Calculated properties

r²SCAN-L gives the (010) surface of CsGaCl3 in P-1 (19.9 Å film) a conduction band minimum below the vacuum level of 1.85 eV.
rVV10 gives a neutral P_Se center (6-fold site) in Zr5P2Se4 in C2/m (33-atom host supercell) an electronic DOS in a window of about ±0.4 eV centered on the Fermi energy of 0.403 states/eV per atom.
HSE06 hybrid DFT gives the (010) surface of GdTaO4 in P2/c (10.9 Å film) (remark: doubtful: the k-points may have missed a band edge, or a crossing of bands) a calculated VBM–CBM gap of 5.70 eV.
r2SCAN meta-GGA gives vanadium substituting for Nb in NbPd2Al3 in P4/mmm (1 of 4 replaced) a unit-cell edge length a of 2.925 angstrom, a lattice parameter c of 10.40 angstrom, an avg. dopant–NN distance (12 neighbors) of 2.848 angstrom and a change in average atomic volume of -1.194 %.
r2SCAN meta-GGA predicts that a neutral In vacancy in In2Al5Sb7 in I-4m2 (28-atom cell, from the pure elements) has a defect formation energy of 2.99 eV.
DFT (PBEsol) predicts that a (110)-oriented surface of Ca5Mg in P4/mmm (t_film = 8.4 Å) has a work function of 2.86 eV.
vdW-DF3-opt1 gives vanadium substituting for Mo in MoPt2Si3 in Pmc21 (1 of 4 replaced) an electronic DOS in a window of about ±0.4 eV centered on the Fermi energy of 0.216 states/eV per atom.
HSEsol predicts that Y2Ga2Se in R-3m has an electronic DOS in a window of about ±0.4 eV centered on the Fermi energy of 0.187 states/eV per atom.
r²SCAN+rVV10 gives Y2Ni2Te in P-6m2 an electronic DOS in a window of about ±0.2 eV centered on the Fermi energy of 1.095 states/eV per atom.
CAM-B3LYP predicts that M-type LuTaO4 in C2/c has a calculated maximum bandgap in the neighbourhood of the Fermi energy of 8.954 eV and a calculated HOMO-LUMO energy gap ΔE_HL of 8.954 eV.
HSE06 hybrid DFT gives a Ga_Si center (6-fold site) in Zr10Si7 in P-31m (1 of 21 replaced) a ΔE_sub of 1.12 eV.
DSH predicts that a neutral Va_P center in Y3PO3 in P-1 (28-atom host supercell) (remark: doubtful) has a M_tot per cell of 0.500 μ_B and a maximum atom-resolved spin moment of 0.027 μ_B.
v2-sregTM predicts that Ta9Nb2 in C2/m has an electronic DOS in a window of about ±0.4 eV centered on the Fermi energy of 1.339 states/eV per atom.
HSE06 hybrid DFT predicts that a (001)-oriented surface of Ti2TaMo6 in C2/m (t_film = 8.2 Å) (remark: doubtful: it includes the strain energy of another functional's geometry) has a surface energy per unit area of 3.03 J m-2.
MACE-MPA-0 (machine-learned potential) gives Bi3SbAs4Se4 in Cm (remark: doubtful: it includes the strain energy of another functional's geometry) a ΔE_mix vs. C2/m BiAsSe and C2/m SbAsSe of 0.213 meV/atom.
PET-MAD-S 1.6 (machine-learned potential) gives Mg2Pb3S3Se2 in R-3m an elastic stiffness coefficient c44 of 39.38 GPa, a Poisson's ratio from the Hill-averaged bulk and shear moduli of 0.279, a v_L (polycrystal) of 3.943 km s⁻¹, a transverse sound velocity v_t of the polycrystalline aggregate of 2.183 km s⁻¹ and a Debye temperature Θ_D from the average sound velocity of 250.6 K.
vdW-DF2 gives the (100) surface of V7Ru in I4/mmm (4.2 Å film) (remark: doubtful: it includes the strain energy of another functional's geometry) a surface energy per unit area of 2.26 J m-2.
r2SCAN meta-GGA gives Pb3Sn2Se5 in Immm a cell volume per atom of 28.6 A^3/atom.
rMS-RPBEl predicts that a neutral Hf vacancy in HfTa2MoC4 in I-4m2 (32-atom cell, from the pure elements) (remark: doubtful: it includes the strain energy of another functional's geometry) has a defect formation energy of 4.69 eV.
r2SCAN meta-GGA predicts that a (100)-oriented surface of Rh2PtIn in I4/mmm (t_film = 4.0 Å) has a work function of 4.77 eV.
DFT-LDA gives an I_Te center (site 3 of 6) in CdZn3STe3 in Pm (1 of 12 replaced) a ΔE_sub of 0.63 eV.
HSE06 hybrid DFT predicts that the (001) surface of TiMoSi4 in C2/m (14.1 Å film) has a work function of 4.32 eV.
r²SCAN-L predicts that a (11-20)-oriented surface of NiTeS2 in R-3m (t_film = 5.1 Å) has a calculated VBM–CBM gap of 0.00 eV.
r2SCAN meta-GGA gives Ti2ZnN in Cmcm an electronic DOS in a window of about ±0.2 eV centered on the Fermi energy of 0.526 states/eV per atom.
HSE06 hybrid DFT gives a (110) film of MgTaPt2 (about 12 Å thick, with Zn for the outermost Mg) an electronic DOS in a window of about ±0.2 eV centered on the Fermi energy of 0.470 states/eV per atom.
r2SCAN meta-GGA gives a Sn_Ga center (site 2 of 2) in Sc5Ga3N8 in P2/m (1 of 6 replaced) a ΔE_sub of 1.67 eV.
r2SCAN meta-GGA gives MgRh2Bi4 in R-3m a unit-cell edge length a of 4.519 angstrom and a lattice parameter c of 29.01 angstrom.
DFT (PBEsol) gives a Se_I center (5-fold site) in Li2MgI4 in Cmmm (1 of 16 replaced) a M_tot per cell of 0.994 μ_B and a maximum atom-resolved spin moment of 0.335 μ_B.
r2SCAN meta-GGA predicts that a (001)-oriented film of Hf2CoNi6 (roughly 12 angstroms thick, using the ordered phase's crystallographic axes) has a magnetic moment per atom of 0.25 Bohr magnetons per atom.
WC gives NbMoN in P3m1 an electronic DOS in a window of about ±0.2 eV centered on the Fermi energy of 0.645 states/eV per atom and a mean magnitude of the group velocity on the Fermi surface of 5.484 10⁵ m/s.
DFT (PBEsol) gives Cs3Ca3SeI8 in P1 (pair in the close arrangement) a calculated maximum bandgap in the neighbourhood of the Fermi energy of 1.950 eV and a calculated HOMO-LUMO energy gap ΔE_HL of 1.950 eV.
HSE06 hybrid DFT gives a neutral H interstitial in BaSbAs2 in C2/m (32-atom cell) an electronic DOS in a window of about ±0.4 eV centered on the Fermi energy of 0.213 states/eV per atom.